Computed values

Ru(chd)(CO)<sub>3</sub>-dosed a-HfO<sub>2</sub>, 6.7 OH/nm², i.e. Ru(chd)(CO)<sub>3</sub> → Ru(chd)(CO)<sub>2</sub>* + CO, reaction Ru(chd)(CO)2* + H2 → Ru(chd)(CO)(H2)* + CO, 1.19 nm² supercell, gas pressure 10 Pa; transition-state theory on r2SCAN+rVV10 (remark: not checked against measurements; one patch of a glass that a learned potential made; with estimated vibrations); log10(ν / s⁻¹) of the reaction out of the adsorbed state at 250 °C: 12.1; log10 of the forward rate constant from the adsorbed state (s⁻¹) at 250 °C: -2.6